PtTaS₄ [P2/m, No. 10], lattice parameters set to VPtS₄ values by r²SCAN => density of states N(E) averaged over approximately E_F ± 0.2 eV 0.546 states/eV per atom
Al₃Hf₄ [P6/mmm, No. 191], biaxially strained by +1.5% in the (0001) plane by GGA-PBEsol => density of states N(E) averaged over approximately E_F ± 0.2 eV 0.419 states/eV per atom, E_strained − E_unstrained 7.094 meV per atom, direction-averaged in-plane stress σ_ip (positive for tension) 3.965 GPa
W₃V₂Nb₃ [Immm, No. 71] by HISS => density of states N(E) averaged over approximately E_F ± 0.2 eV 0.627 states/eV per atom
Np [P4/nmm], +3.6% biaxial strain in the (001) plane by SOGGA11 => density of states N(E) averaged over approximately E_F ± 0.2 eV 2.544 states/eV per atom, mean Fermi speed 1.781 10⁵ m/s, E_strained − E_unstrained 58.83 meV per atom, direction-averaged in-plane stress σ_ip (positive for tension) 12.78 GPa